{"formula": "Ru(acac)2(CO)2 adsorbed on Ru(10-15)", "case": "acac: acetylacetonate", "xc": "rev-vdW-DF2", "remark": "some starts fell apart, so it may be short-lived", "adsorption zero-point energy difference, adsorbed minus free state [eV]": -0.14, "Bader net charge Q_ads [e]": -1.46, "work function shift on adsorption at 1 adsorbate per 1.69 nm² [eV]": -0.28, "largest harmonic frequency of the adsorbed species [cm-1]": 3057}
{"formula": "HCN adsorbed on Si/Ti-terminated C54-TiSi2(131) (axes a < b < c)", "xc": "rev-vdW-DF2", "remark": "the surface itself rearranges", "adsorption zero-point energy difference, adsorbed minus free state [eV]": 0.07, "Bader net charge Q_ads [e]": -1.58, "work function shift on adsorption at 1 adsorbate per 1.11 nm² [eV]": 0.00, "largest harmonic frequency of the adsorbed species [cm-1]": 3004}
{"formula": "CO2/Mo(110) adsorption system", "xc": "rev-vdW-DF2", "adsorption zero-point energy difference, adsorbed minus free state [eV]": -0.02, "Bader net charge Q_ads [e]": -1.47, "work function shift on adsorption at 1 adsorbate per 1.12 nm² [eV]": 0.22, "largest harmonic frequency of the adsorbed species [cm-1]": 1035}
{"formula": "SiF2* on Si-terminated TaSi2(10-12)", "xc": "rev-vdW-DF2", "adsorption zero-point energy difference, adsorbed minus free state [eV]": 0.05, "Bader net charge Q_ads [e]": -0.17, "work function shift on adsorption at 1 adsorbate per 1.53 nm² [eV]": 0.14, "largest harmonic frequency of the adsorbed species [cm-1]": 855}
{"formula": "Ir(CH2CHCH2)3/Ir(111) adsorption system", "xc": "rev-vdW-DF2", "adsorption zero-point energy difference, adsorbed minus free state [eV]": -0.06, "Bader net charge Q_ads [e]": 0.18, "work function shift on adsorption at 1 adsorbate per 1.61 nm² [eV]": -1.54, "largest harmonic frequency of the adsorbed species [cm-1]": 3108}